{"formula": "gas-phase reaction Mo(NEtMe)5 → Mo(NHMe)(NEtMe)4 + C2H4", "xc": "ωB97M(2)//PBE0-D3(BJ)", "remark": "not checked against measurements", "Δ‡H at 298 K (one step) [kJ mol⁻¹]": 263.7}